DFT results

## gas-phase ion-pair formation e⁻ + HfCl3(acac) → HfCl3⁺ + acac⁻ + e⁻, acac: acetylacetonato
B2GP-PLYP-D3(BJ)//ωB97X-D3(BJ) results
remark: not checked against measurements
0 K thermochemical threshold energy: 10.74 eV

## gas-phase ion-pair formation e⁻ + Hf(SiH3)(OMe)3 → Hf(OMe)3⁺ + SiH3⁻ + e⁻
r²SCAN-D4//ωB97X-D3(BJ) results
remark: not checked against measurements
0 K thermochemical threshold energy: 7.44 eV

## gas-phase dissociative ionization e⁻ + CuCl(thf) → CuCl + THF⁺ + 2 e⁻, thf: tetrahydrofuran
ωB97M-V//ωB97X-D3(BJ) results
remark: not checked against measurements
0 K thermochemical threshold energy: 10.62 eV

## gas-phase dissociative electron attachment e⁻ + MoO2Cl2(SMe2) → MoO2Cl(SMe2)⁻ + Cl
B2GP-PLYP-D3(BJ)//ωB97X-D3(BJ) results
remark: not checked against measurements
0 K thermochemical threshold energy: 2.08 eV

## the gas-phase ion-pair formation e⁻ + RhCl(OH) → RhCl⁺ + OH⁻ + e⁻
CCSD(T)//ωB97X-D3(BJ) results
remark: not checked against measurements
0 K thermochemical threshold energy: 10.25 eV

## gas-phase dissociative electron attachment e⁻ + WCl5(OEt) → WCl5 + OEt⁻
ωB97M-V//ωB97X-D3(BJ) results
remark: not checked against measurements
0 K thermochemical threshold energy: 1.04 eV

## gas-phase dissociative ionization e⁻ + GeMe3(acac) → GeMe2(acac) + CH3⁺ + 2 e⁻, acac: acetylacetonato
PBE0-D3(BJ)//ωB97X-D3(BJ) results
remark: not checked against measurements
0 K thermochemical threshold energy: 12.31 eV

## the gas-phase dissociative ionization e⁻ + SiFCl2Br → SiCl2Br + F⁺ + 2 e⁻
CCSD(T)//ωB97X-D3(BJ) results
remark: not checked against measurements
0 K thermochemical threshold energy: 23.92 eV